With DFT (r2SCAN), we obtain for Mg2MnTi3S8 (R-3m) a manganese site moment of 4.25 μ_B and a titanium site moment of 0.61 μ_B.